First-principles data

F-terminated β-Ga2O3(010) (11.6 F/nm²), reaction Ga* + 3 F* + Si(CH3)3(OCH3)(g) → Ga vacancy + GaF2(OCH3)(g) + SiF(CH3)3(g) at a top Ga atom (originally bonded to 3 F and 2 O), 1.37 nm² supercell | rev-vdW-DF2//r2SCAN+rVV10 (remark: r2SCAN+rVV10 missed its lab check on which materials etch; the surface is metastable, as it has a lower form) | energy change of the overall reaction per etched atom 3.65 eV
fluorinated α-Al2O3(0001) with 15.3×10¹⁴ F/cm², reaction Al* + 3 F* + 2 SiI4(g) → Al vacancy + AlFI2(g) + 2 SiFI3(g) at a top Al atom (originally bonded to 3 O and 3 F), 1.37 nm² supercell | RPBE//r2SCAN+rVV10 (remark: r2SCAN+rVV10 missed its lab check on which materials etch) | energy change of the overall reaction per etched atom 2.04 eV
(100) crystal face of the δ form of ZnCl2, reaction Zn* + 2 Cl* + Hacac(g) → Zn vacancy + ZnCl(acac)(g) + HCl(g) at a top Zn atom (originally bonded to 4 Cl), 1.82 nm² supercell | ωB97M-V//r2SCAN+rVV10 (remark: r2SCAN+rVV10 missed its lab check on which materials etch) | energy change of the overall reaction per etched atom 2.58 eV
periodic bulk crystal of MgCl2 (R-3m), etch reaction MgCl2(s) + HI(g) → MgClI(g) + HCl(g) | HSE06-D3(BJ)//r2SCAN+rVV10 (remark: only r2SCAN+rVV10 has a lab check's verdict) | energy change of the overall reaction per etched atom 2.67 eV